Crystal; Method; Remark; Result
Ti0.36Al0.34Hf0.3O1.83 glass; r2SCAN with HSE06's shift; a learned potential made the glass; "theoretical E_g (Tauc) 4.33 eV; index of refraction at 633 nm 2.069"
silicon aluminum oxynitride glass (Si0.6Al0.4O0.554N0.831); r2SCAN+rVV10; a learned potential made the glass; "mass density 2.949 g/cm^3; tensile modulus 185 GPa; mean coordination of the cations 4.10; bond length averaged over all bonds 1.769 angstrom; formation energy per atom (E_form) -1.85 eV atom⁻¹"